Crystal	Case	Theory	Remark	Result
amorphous In-Ga-O with In:Ga = 1:1	O atom (bonded to 1 In and 3 Ga; 2.71 Å from the defect) at interstitial H (charge -1; as H on metal; nearest metals Ga at 1.6 Å, Ga at 2.5 Å, Ga at 2.5 Å, In at 2.9 Å and Ga at 3.2 Å)	HSE06 on r2SCAN geometries	such values missed their lab check; a learned potential made the glass; usually not the lowest form at this charge; the sign means little, as η is near 1	¹⁷O QCC (C_Q) -2.85 MHz
amorphous InGaZnO4 of low density (5.24 g/cm³)	O atom (bonded to 2 Ga and 2 Zn; 2.84 Å from the defect) at an O vacancy holding one H (charge +1; as H on metal; the missing O was bonded to 2 Ga and 1 Zn; nearest metals Ga at 1.8 Å, Zn at 2.0 Å, Ga at 2.7 Å, Zn at 3.1 Å and Zn at 3.6 Å)	HSE06 on r2SCAN geometries	such values missed their lab check; a learned potential made the glass	¹⁷O QCC (C_Q) 2.49 MHz
In-Ga-Zn oxide (amorphous, 5:1:6 metal atomic ratio)	O atom (bonded to 3 In and 1 Zn; 3.89 Å from the defect) at an O vacancy holding one H (charge -1; as H on metal; the missing O was bonded to 1 In and 3 Zn; nearest metals Zn at 1.6 Å, Zn at 1.8 Å, In at 2.0 Å, Zn at 2.2 Å and Zn at 3.1 Å)	DFT (r2SCAN)	such values missed their lab check; a learned potential made the glass; it may ionize in a larger cell; metals trap two of the electrons, and in HSE06 such forms are almost never as stable as charge +1	¹⁷O QCC (C_Q) -1.71 MHz; asymmetry parameter η of the electric field gradient tensor 0.35
amorphous In-Zn-O with In:Zn = 2:1	O atom (bonded to 3 In and 1 Zn at 1.92 to 2.23 Å), defect-free, melt-quenched sample 2	r2SCAN with semicore states	such values missed their lab check; a learned potential made the glass	¹⁷O QCC (C_Q) -1.94 MHz